{"formula": "InSc2YN4", "sg": "P4mm", "case": "+1.5% biaxial strain in the (001) plane", "xc": "DFT-r2SCAN", "unit cell dimension a [angstrom]": 3.344, "cell parameter along the c axis [angstrom]": 9.229, "density [g/cm³]": 5.628, "average nearest-neighbour interatomic distance [angstrom]": 2.234, "shortest bond length from In to its first coordination sphere [angstrom]": 2.283, "longest In bond length in the first coordination shell [angstrom]": 2.496}